Computed values

a-Si:H with 10 at.% H (H12Si108 model), reaction Si-Si + CH3OH → Si-OCH3 + H-Si of one molecule with one Si-Si bond, at one 2.43 Å bond picked for a low product, with the attacked Si bonded to 4 Si, and the leaving Si to 4 Si at angles of 62°, 91° and 119° to the bond, with the molecule beside it, before it reacts | r2SCAN+rVV10 (remark: a learned potential made the glass) | attacked silicon to leaving silicon distance: 2.35 Å | internuclear distance r between the attacked silicon and the oxygen of the attacking molecule: 4.23 Å | separation between the incoming molecule's O and the transferred H: 0.99 Å | Si(leaving)–H(transferred) distance: 4.83 Å